alpha-quartz SiO2 in P3221, Ge on Si's site next to N on O's site, charge +1, spin 1, about C1 symmetry, nucleus: O with 2 Si at 1.58 to 1.63 Å, 2.65 Å from the atom with the most spin
functional: HSE06
principal component of A(¹⁷O) with the smallest absolute value: -0.95 MHz
intermediate-magnitude principal value of the ¹⁷O hyperfine tensor: -1.59 MHz
oxygen-17 hyperfine interaction tensor eigenvalue farthest from zero: -9.28 MHz
core correction A_1c to the ¹⁷O Fermi-contact hyperfine coupling: 2.22 MHz